Calculated properties

1. Si at the Σ5 (310)[001] symmetric tilt grain boundary of Cu (fcc), solute coverage of 1.24 nm⁻²: RPBE (remark: the same calculation in r2SCAN missed its lab check) most negative segregation energy among the sites, from the most stable site in bulk Cu (negative = attractive) -0.31 eV